Calculated properties

Within RPBE on rescaled r2SCAN geometries, decohesion at a (001) layer of carbon atoms substituting for silicon in Mo1 Si2 (space group I4/mmm) (C11b structure, 2.44 C per nm² or 1 per 4 primitive cells of the plane, charge-neutral cell, cleaved between atomic planes 1.33 Å apart, Si-terminated on both sides) (remark: not checked against measurements) is found to have a change in the work of rigid separation from the pure host value, per carbon atom of -1.82 eV, a maximum traction under rigid separation (estimated at the r2SCAN peak-traction opening) of 28.4 GPa and a relative shift of the maximum traction from the pure-crystal value, estimated at the opening of maximum traction in r2SCAN of -11.8 %.